Simulation summary

| crystal | space group | method | result |
|---|---|---|---|
| GeO6Si2 | C2, #5 | HSE06 | calculated smallest valence-to-conduction band separation at the same k-point 6.99 eV; density 3.11 g/cm^3; energy relative to the most stable decomposition products 18 meV per atom |
| AgGaSe3Zn | Cm, #8 | HSE06 | magnetization M 0.00 Bohr magnetons per atom |